First-principles data

LuSiO in R-3m | DFT (r2SCAN) | mass per unit volume 7.437 g/cm³ | average nearest-neighbour interatomic distance 2.266 Å | lattice constant a 3.725 Å | unit-cell edge length c 24.42 Å | ⟨dNN⟩ (Lu site, 4-fold coordination) 2.229 Å
KLaFeCl6 in P312, on the lattice of KYFeCl6 | DFT (r2SCAN) | average nearest-neighbour interatomic distance 2.569 Å | ⟨dNN⟩ (La site, 6-fold coordination) 2.769 Å
Li2AgF3 in P-3m1, at 6 GPa | EV93 | average electron effective mass 1.22 m_e
Ag2CdSnS4 in Ama2 | PBEsol+D3 (remark: doubtful: the gap is so narrow that the bands may be crossed or inverted) | computed Eg^dir 0.120 eV
NiP in Cmcm | DFT (PBEsol) | ΔEf -0.48 eV atom⁻¹
Sc2MnCuCd4 in Amm2 | SevenNet-l3i5 (machine-learned potential) | ΔEf -0.09 eV atom⁻¹
NaAlTe2 in P-3m1 | SevenNet-0+D3(BJ) (machine-learned potential) | G_VRH 19.01 GPa | Hill-averaged Young's modulus 50.24 GPa | C11 67.66 GPa | C12 35.70 GPa | C13 32.47 GPa | C33 87.87 GPa
MgY2Se4 in Ama2 | hybrid DFT (HSE06) | computed band gap 3.04 eV
As2O3 in P21/m | r2SCAN+D3(BJ) | directionally averaged hole effective mass (harmonic mean) 2.509 m_e
C7H3F2As in P21/m | DFT (LDA) (remark: doubtful: it includes the strain energy of another functional's geometry) | ΔEf -0.08 eV atom⁻¹
HfSnPtSe6 in R3, at 2 GPa | r2SCAN+rVV10 | computed band gap 0.74 eV
ordered W0.5Mo0.5S0.5Se1.5 in C2/m | HSE06+D3(BJ) | computed Eg^dir 1.803 eV
CaLa2Ag6 in P6/mmm, -1.6% uniaxial strain along [11-20] | hybrid DFT (HSE06) | computed band gap 0.00 eV
scheelite SrWO4 in I41/a, -1.5% uniaxial strain along [110] | mBJ (remark: doubtful) | directionally averaged hole effective mass (harmonic mean) 3.040 m_e
CuAl5Se8 in F-43m | DFT (r2SCAN) | ΔEf -0.91 eV atom⁻¹
LaY5Sc2O12 in P1, at 9 GPa | HLE16 (remark: doubtful) | computed band gap 3.02 eV
ordered In0.375Al0.625P0.125As0.875 in Pm | DFT (LDA) | average electron effective mass 0.07 m_e
Sc4AgGa2In in R-3m | DFT (r2SCAN) | computed band gap 0.00 eV
TaCo4Al5 in P4/mmm | hybrid DFT (HSE06) | density of states within about 0.2 eV of the Fermi energy 0.264 states/eV per atom | G_VRH 135.7 GPa | Hill-averaged Young's modulus 329.5 GPa | C11 383.1 GPa | C12 91.84 GPa | C13 116.9 GPa
C2N4O4S3 in C2/c | rVV10 | average electron effective mass 2.88 m_e
K3WO4F in P-43m | DFT (PBEsol) | cell volume per atom 19.7 Å³/atom
Ti3HfMn4 in Fmmm | DFT (r2SCAN) (remark: doubtful: it includes the strain energy of another functional's geometry) | ΔEf -0.06 eV atom⁻¹
Cr2FePtNi2 in P4mm | DFT (PBEsol) | total magnetic moment per atom 0.54 μ_B/atom
P in R-3m, +2.4% uniaxial strain along [0001] | vdW-DF-cx | computed Eg^dir 3.226 eV; vs measured: unstrained P (black phosphorus, Cmce): band gap = 0.3 eV (direct)